Compound, Symmetry, Method, Remark, Energy of mixing from LiO and NaO in the P42/mnm structure [meV/atom]
ordered Na0.5Li0.5O, "Cmmm, #65", LDA, doubtful: it includes the strain energy of another functional's geometry, 15.69